First-principles data

Q: What does PBEsol ΔSCF on r²SCAN geometries give for an Al atom (bonded to 1 O at 1.86 Å and 7 Ti at 2.79 to 3.07 Å; bonded to the added O; in the electrode's outer plane) at interstitial O (1.9 Å into the monoclinic HfO2(001) from the electrode's outer plane) in a stack of Ti3AlC–monoclinic HfO2–Ti3AlC junction with all three layers (001)-oriented (remark: atoms' shifts narrowly missed their lab check; one small model of the interface; the stack's own moments are left out; the frozen core made Al's shifts 12% off in test molecules)?
A: The Al 2p XPS chemical shift from the mean line of the electrode interior in the defect-free stack is 0.76 eV, the initial-state contribution to the Al 2p core-level shift relative to the mean line position inside the electrode without the defect is 0.69 eV and the core-hole relaxation part of the Al 2p chemical shift with respect to the average line inside the electrode in the pristine structure is 0.07 eV.

Task: estimate the HSE06 ΔSCF result for an Al atom (bonded to 4 O at 1.70 to 1.84 Å; 3.0 Å from the defect's centre; 1.9 Å into the amorphous Al2O3 from the interface) at an O vacancy with added S (charge +2; 0.7 Å into the amorphous InGaZnO4 from the interface) in a stack of all-amorphous Al2O3-on-InGaZnO4 stack (remark: atoms' shifts narrowly missed their lab check; one small model of the interface; includes a wider rearrangement of the stack; atoms move off their sites; the frozen core made Al's shifts 12% off in test molecules).
Answer: Al 2p chemical shift relative to the same atom in the absence of the defect 0.53 eV

Q: What does HSE06 ΔSCF give for an Al atom (bonded to 6 O at 1.86 to 2.06 Å; bonded to the added O; 2.4 Å into the amorphous Al2O3 from the interface) at interstitial O (charge -2; 3.4 Å into the amorphous Al2O3 from the interface) in a stack of orthorhombic Hf0.5Zr0.5O2(100)/amorphous Al2O3 stack (remark: atoms' shifts narrowly missed their lab check; one small model of the interface; the alloy is an ordered stand-in; includes a wider rearrangement of the stack; a lower structure may be missing; the frozen core made Al's shifts 12% off in test molecules)?
A: The Al 2p chemical shift relative to the same atom in the absence of the defect is -0.75 eV.